Simulation summary

[rigid-ion Morse (force field)] SnGe2O6 (P-31m, no. 162): min. optical phonon freq. at Γ (imag. as negative) = 188.2 cm^-1
[SCAN] Ga2CuAg (I-4m2, no. 119): computed energy band gap = 0.00 eV
[rev-vdW-DF2] Al8Pt3Hg (Pm-3m, no. 221) (remark: doubtful): density of states N(E) averaged over approximately E_F ± 0.4 eV = 0.399 states/eV per atom
[HLE17] MoWSe2S2 (P1, no. 1): m_h* (harmonic average over directions) = 0.959 m0